DFT results

When a C(O)-Ti(Hf) pair in polar orthorhombic hafnium oxide (Pca2₁, orthorhombic) (charge -1, spin 1/2, on the O site with 3 Hf at a mean 2.10 Å, about C1 symmetry, nucleus: O with 3 Hf at 2.08 to 2.18 Å and 1 Ti at 2.38 Å, 2.79 Å from the atom with the most spin) is calculated with HSE (remark: this charge is never the stable one; the electron may be partly the host's own), the Fermi contact hyperfine coupling a_iso of ¹⁷O is -19.6 MHz, the uniaxial hyperfine constant b of the oxygen-17 nucleus (A∥ = a + 2b) is -4.40 MHz, the e²qQ/h for ¹⁷O is -1.43 MHz, the asymmetry of the EFG tensor is 0.30, the net unpaired spin inside the atomic Voronoi polyhedron is 0.032 electrons and the s-orbital spin population in the atom's PAW sphere is 0.002 electrons.

When an O atom (bonded to 2 Ga and 1 Zn; 2.65 Å from the defect) at an O vacancy holding one H (charge -1; as H on metal; the missing O was bonded to 1 In, 2 Ga and 1 Zn; nearest metals Ga at 1.7 Å, Zn at 2.1 Å, In at 2.3 Å, Ga at 2.6 Å and Ga at 3.4 Å) in amorphous multicomponent oxide with In, Ga and Zn cations in a mole ratio of 1:4:1 is calculated with r²SCAN (remark: not checked against measurements; a learned potential made the glass; metals trap two of the electrons, and in HSE06 such forms are almost never as stable as charge +1; includes a lasting rearrangement of the glass; without the cell's charged background, about 0.2 eV higher per unit of positive charge; with the core hole its sign may differ), the initial-state O 1s core-level binding energy shift relative to the O average in the defect-free film is -0.39 eV and the initial-state O 1s core-level binding energy shift relative to the same atom in the defect-free structure is 0.00 eV.

We ran HSE on B on Be's site next to Li on Be's site in wurtzite BeO (P63mc) (in its lowest form at each charge) (remark: not checked against measurements) and found that its Ω_rel for q = +1 with EF at the valence-band maximum is 2.9 Å^3, its relaxation volume in charge state +1 with the Fermi level at the conduction band minimum is 10.9 Å^3, its rate of change of the formation energy with equibiaxial tensile strain in (001), charge +1, Fermi level at the top of the valence band is -17 meV/%, its strain derivative of the defect formation energy for uniaxial stress along [100] (tensile strain positive), charge state +1, EF at the VBM, minimum over defect orientations is -21 meV/% and its maximum strain derivative of the defect formation energy over orientations, uniaxial tension along [100], charge state +1, Fermi level at the VBM is 18 meV/%.

When the etch step CHF3(g) → CHF2 (on 3 Ti) + F (on 3 Ti) (CHF3 breaking its C-F bond) on TiN(111)-Ti termination, bare (0.93 nm² cell) is calculated with transition-state theory on RPBE//r2SCAN+rVV10 (remark: not checked against measurements; its electronic state is in doubt; r2SCAN+rVV10's magnetism here may be an artefact), the log10 of the rate of passing over the activation barrier in s⁻¹ per available site, gas reactant at 1 Torr, 25 °C is -11.0, the log10 of the rate of passing over the activation barrier in s⁻¹ per available site, gas reactant at 1 Torr, 250 °C is -5.1 and the log10 of the rate of passing over the activation barrier in s⁻¹ per available site, gas reactant at 1 Torr, 600 °C is -1.7.

When the reaction Rh(CH2CHCHCH2)(Cp)* → Rh(CH2CHCCH2)(Cp)* + H* on Rh(111) precovered with 5.7 NH per nm² (1.57 nm² cell) is calculated with harmonic transition-state theory on r2SCAN+rVV10//rev-vdW-DF2 (remark: the same calculation in rev-vdW-DF2 missed its lab check on clean surfaces' barriers; the slab's lower magnetic state isn't used; may be too fast, as any rise to the separated fragments isn't counted), the common logarithm of the reaction probability per surface collision from the gas phase at 300 °C, layer blocking not included is -2.3.

We ran r²SCAN on wurtzite GaN with Ca on 8.33% of the cation sites and Ti on 8.33% of the cation sites ((0001) film at 0% biaxial strain, one quasi-random Ga40Ca4Ti4N48 cell, single domain) (remark: the same calculation in r2SCAN+rVV10 missed its lab check) and found that its effective piezoelectric coefficient d33,f of a clamped film along the film normal is 3.60 pm/V.

We ran GGA-PBEsol on the band of the antisymmetric deformation of CH3 bonded to Si (6 modes per cell) at the reacting site before the step O-SiMe3* + ZnEt2 → O-ZnEt* + SiMe3Et (earlier: SiMe3(NMe2) binds at O-H and loses NMe2 as HNMe2) on α-cristobalite SiO2(101) with 4.9 single silanols per nm² (1.6 nm² cell) (remark: such values missed their lab check in r2SCAN+rVV10) and found that its ω_harm (intensity-weighted mean) is 1388 cm⁻¹.

We ran r2SCAN on HSE06 geometries on an As(Ge)-V(Ge) pair in germanium-I (at the measured lattice, charge -2, spin 1/2, about Cs symmetry, nucleus: Ge with 4 Ge at 2.46 to 2.51 Å, 4.45 Å from the atom with the most spin, mean of 2 alike) (remark: probably depends on the cell's size; sensitive to the k-mesh; the isotropic part lacks core polarization) and found that its ⁷³Ge isotropic HF parameter a is -7.43 MHz and its anisotropic ⁷³Ge hyperfine coupling constant b (A∥ = a + 2b) is -0.89 MHz.